crystal	case	theory	remark	result
one HF molecule on free-standing pristine monolayer InSe	-	transition-state theory on HSE06-D3(BJ) on r²SCAN+rVV10 geometries	not checked against measurements; bonds of the sheet break open; the molecule splits and forms again on the way; rough, by a factor of ten or more; no tunnelling	log10 of the rate of crossing the barrier through the sheet in s⁻¹ (per opening, from the gas at 1 bar, 25 °C) -21.0; log10 of the rate of crossing the barrier through the sheet in s⁻¹ (per opening, from the gas at 1 bar, 400 °C) -6.6
lone O atom on freestanding monolayer h-BN hosting a 21.8° tilt boundary of 5–7 rings with homonuclear B–B bonds	relaxed defect asymmetric between its two sides, one designated the upper	transition-state theory on RPBE-D3(0) on r²SCAN+rVV10 geometries	not checked against measurements; bonds of the sheet break open; only between two bound sites, not for getting free; leaving the opening costs more; rough, by a factor of ten or more; no tunnelling	log10 of the rate of crossing the barrier through the sheet in s⁻¹ (from where it lands from above, 25 °C) -26.0; log10 of the rate of crossing the barrier through the sheet in s⁻¹ (from where it lands from above, 400 °C) -4.3